PET-OMat-S (machine-learned potential) run on Mo4NbEr in #216 finished: minimum optical phonon frequency ω_min at the Γ point (imaginary modes negative) = 143.6 cm-1
PBE run on SrTiO3 in Amm2, on the lattice of BaTiO3 finished: minimum optical phonon frequency ω_min at the Γ point (imaginary modes negative) = -63.06 cm-1, one-third of the trace of the high-frequency dielectric tensor = 5.297, directionally averaged long-wavelength refractive index = 2.301; vs experiment: unstrained SrTiO3 (Pm-3m): refractive index = 2.409 (single crystal, at 589 nm); unstrained SrTiO3 (perovskite, Pm-3m): electronic permittivity = 5.2
MACE-MPA-0 (machine-learned potential) run on LiHZnP2O7 in #2 finished: minimum optical phonon frequency ω_min at the Γ point (imaginary modes negative) = 87.65 cm-1
PBEsol run on Cu3Co in #221 finished: minimum optical phonon frequency ω_min at the Γ point (imaginary modes negative) = 180.2 cm-1